First-principles data

Formula & Space group & Functional & Result \\
\hline
Sn₂Ni₂PdRh & P4mm & RPA@r2SCAN & formation energy per atom -0.32 eV per atom \\
Mg₆S₂SeTe₃ & P3m1 & PET-OMat-S (machine-learned potential) & bulk modulus K 40 GPa \\